Simulation summary

Within PBEsol, a (0001)-oriented surface of Sc₅Pb₃ (P6₃/mcm) is found to have a γ_surf of 1.13 J/m².